DFT results

## Mg1 P2 Si1 (Pna21, No. 33), (010) surface, 12.1 Å film
GGA-PBEsol results
ionization potential (IP): 5.6 eV

## ordered InP0.5Sb0.5 (P3m1, No. 156), (11-20) surface, 8.9 Å film
GGA-PBE results
ionization potential (IP): 4.9 eV

## Al1 F8 Ga1 Na2 (Amm2, No. 38)
r²SCAN results
average distance from Ga to its 6 nearest neighbors: 1.881 Å

## rutile HfO2 (P42/mnm, No. 136), (001) surface, 8.1 Å film
HSE06@PBE results
theoretical energy band gap: 4.7 eV
measured: HfO2 (phase not stated): band gap = 6.0 eV (gate oxide)

## CuAu-ordered GaP0.5As0.5, Si substituting for P (Si_P), under +1% of biaxial strain in the (001) plane, 25% Si
r²SCAN results
theoretical maximum gap around the Fermi energy: 0.805 eV
theoretical energy gap between occupied and unoccupied states: 0.000 eV
measured: undoped GaP0.5As0.5 (alloy, F-43m): band gap = 2.05 eV

## In2NP (R3m), C substituting for N, 1 in 7
PBE+D3 results
remark: doubtful: it includes the strain energy of another functional's geometry
substitution energy E_sub: 1.8 eV

## CuPt-ordered InGaP2 (R3m), (11-20) surface, 6.0 Å film
GGA-PBE results
ionization potential (IP): 5.3 eV

## In3 O14 Sc1 Si4 (C2, No. 5)
SevenNet-l3i5 (machine-learned potential) results
VRH shear modulus G: 62.07 GPa
E_VRH: 163.9 GPa
highest Gamma-point phonon wavenumber of the calculated cell: 1111 cm⁻¹
mixing energy relative to In2Si2O7 and Sc2Si2O7 in the C2/m structure: 3.053 meV per atom